Simulation summary

the third transition state in the aqueous cleavage of the Si-Si bond of SiH2(SiH3)-SiH3 (a cluster model of silicon) by HF2⁻, no further explicit waters, etchant at 1 mol/L, associative path; at this point: H transfer
functional: B3LYP-D4/C-PCM
silicon–silicon separation along the bond to the leaving group: 3.534 Å
magnitude of the imaginary vibrational frequency: 136 cm^-1

second transition state in the aqueous cleavage of the Si-Si bond of Si(OH)F-Si on an edge of a ten-atom cage cut from silicon and capped with H, as on a (100) face (a cluster model of silicon) by F⁻ with NH4⁺, 3 further explicit waters, etchant at 1 mol/L, its parts already together, associative path; at this point: Si-Si breaks
functional: B3LYP-D4/C-PCM
silicon–silicon separation along the bond to the leaving group: 3.494 Å
magnitude of the imaginary vibrational frequency: 49 cm^-1

third transition state in the aqueous cleavage of the Si-Si bond of Si(OH)3-SiH2F (a cluster model of silicon) by HF, 3 further explicit waters, etchant at 1 mol/L, associative path; at this point: 3 H transfers
functional: B3LYP-D4/C-PCM
silicon–silicon separation along the bond to the leaving group: 4.089 Å
magnitude of the imaginary vibrational frequency: 753 cm^-1

intermediate in the aqueous cleavage of the Si-Si bond of SiF3-SiH2OH (a cluster model of silicon) by HF, 3 further explicit waters, etchant at 1 mol/L, associative path; at this point: adduct
functional: B3LYP-D4/C-PCM
silicon–silicon separation along the bond to the leaving group: 2.384 Å
length of the new Si-O bond: 2.066 Å
angle subtended at the central atom by the added group and the leaving group: 90 degrees